With r2SCAN+D3(BJ)-ATM+SOC, we obtain for a (100)-oriented tetragonal CuAgLaGe2 surface (I-4m2) (8.5 Å thick film) a work function Φ of 3.6 eV. Calculations on a Fe dopant on a Co site (Fe_Co) in tetragonal CoIrW2 (P4/mmm) (on 1 of 8 sublattice sites) with DFT-HSE06 yield a substitution energy of 1.0 eV. With rVV10, we obtain for a free-standing 2D crystal of monoclinic Ta2MnS6 (C2/m) (2-layer slab) a work function Φ of 5.6 eV. With DFT-PBEsol, we obtain for the (11-20) surface of La2Pt3NiIn2 (P3m1) (11.4 Å film) a work function Φ of 3.5 eV. With DFT-HSE06, we obtain for monoclinic Pb2Li2YCa (C2/m) a DOS within ~0.4 eV of E_F of 0.339 states/eV per atom. With DFT-PBEsol, we obtain for monoclinic Ti6C3O2 (C2/m) a volume per atom of 11 Å^3/atom. With HSE12+SOC, we obtain for Li2NbO3 (C2/m) an average electron effective mass of 1.75 mₑ. With r2SCAN+D3(BJ), we obtain for a (11-20)-oriented trigonal AlSrSiH surface (P3m1) (12.6 Å thick film) a theoretical smallest valence-to-conduction band gap at the same k-point of 1.234 eV.